Simulation summary

With rev-vdW-DF2//r2SCAN+rVV10, we obtain for the etch step (*Ge)2SiCl2 + HCl(g) → (*Ge)SiCl3 + *GeH (HCl breaking the Si-Ge back bond; once the site has reacted with 1 Cl2; Ge in place of three of the site's Si neighbours) on Si(100)-(2×1) passivated with one Cl per dimer atom (two per dimer) (1.18 nm² cell) (remark: not checked against measurements; includes the strain of a crowded layer) an adsorption energy of the reactant in the initial state, negative when bound of -0.15 eV, an E(product) − E(separated reactants) of -0.06 eV and a lowest reaction energy found among the sites, separated reactants to product of -0.70 eV.
Calculations on the etch step (*O)3SiF + CHF3(g) → (*O)2SiF2 + *OCHF2 (CHF3 breaking the Si-O back bond) on SiO$_{2}$ (amorphous, OH surface density 4.1/nm²) (at the Si that starts bonded to F at 1.58, O at 1.60, O at 1.61 and O at 1.63 Å, whose 1.63 Å bond breaks, 1.45 nm² cell) with RPBE//r2SCAN+rVV10 (remark: not checked against measurements; one patch of a glass that a learned potential made; one site of one small amorphous model; the reference surface relaxed to a lower form; the surface is metastable, as it has a lower form) yield an energy of adsorption before reaction (negative = favourable) of 0.31 eV and an E(product) − E(separated reactants) of -0.87 eV.
Calculations on the reaction Ge2H6(g) → GeH3* + GeH3* (dissociative adsorption) at the two atoms of one dimer (bare Si and bare Si) on (001)-(2×1) surface of Si$_{0.5}$Ge$_{0.5}$, hydrogen-terminated away from the reaction site (2.46 nm² cell) with r2SCAN+rVV10 (remark: not checked against measurements; one random arrangement of the alloy) yield a ΔE$_{ads}$ before reaction (negative if bound) of -0.51 eV and an energy of the product relative to the separated reactants of -2.63 eV.
Calculations on the reaction N-H* + MoO2Cl2 → N-MoO2Cl* + HCl (first ligand exchange) on aminated monoclinic HfO2(001), with 3.8 bridging NH2 and 3.8 bridging OH per nm² (1.06 nm² cell) with r2SCAN+rVV10 (remark: not checked against measurements) yield a ΔE$_{ads}$ before reaction (negative if bound) of -1.92 eV, a ΔE$_{rxn}$ from the separated reactants to the separated products of 0.18 eV, a reaction energy ΔE, separated reactants → separated products, at the most favorable site found of -0.62 eV, an energy change from separated reactants to products still adsorbed on the surface of -0.44 eV and a desorption energy E$_{des}$ (gaseous product) of 0.63 eV.
With ωB97M-V//r2SCAN+rVV10 with a CCSD(T) cluster correction, we obtain for the reaction N-H* + ZnEt2 → N-ZnEt* + C2H6 (first ligand exchange) on β-Si$_{3}$N$_{4}$(0001) surface with 6.0 NH$_{2}$/nm² and 6.0 NH/nm² (1.50 nm² cell) (remark: not checked against measurements) a ΔE$_{ads}$ before reaction (negative if bound) of -0.81 eV, a ΔE$_{rxn}$ from the separated reactants to the separated products of -1.03 eV, an energy change from separated reactants to products still adsorbed on the surface of -1.32 eV and a desorption energy E$_{des}$ (gaseous product) of 0.29 eV.